{"compound": "IrPt₈ (110)", "space_group": "I4/mmm, No. 139", "system": "d_slab = 11.7 Å", "method": "DFT-PBEsol", "surface energy σ [J/m^2]": 2.19}
{"compound": "SrIn5", "space_group": "P6/mmm", "system": "(10-10) surface, 9.0 Å film", "method": "DFT-HSE06", "remark": "doubtful: it includes the strain energy of another functional's geometry", "surface energy σ [J/m^2]": 0.56}
{"compound": "FeCo₂Ni₄ (11-20)", "space_group": "R3m, No. 160", "system": "d_slab = 6.1 Å", "method": "DFT-r2SCAN", "surface energy σ [J/m^2]": 2.44}
{"compound": "GdO₂ (010)", "space_group": "C2/m, No. 12", "system": "d_slab = 5.8 Å", "method": "DFT-HSE06", "remark": "doubtful: it includes the strain energy of another functional's geometry", "surface energy σ [J/m^2]": 1.28}